DFT results

At the DFT (r2SCAN) level, Pt2Ga (space group Pnma) shows an absorption cross section per particle volume (C_abs/V) for a small sphere immersed in water, 400 to 700 nm of 16 μm²/μm³ and an absorption cross section per particle volume (C_abs/V) for a small sphere immersed in water, 700 to 1350 nm of 3.8 μm²/μm³.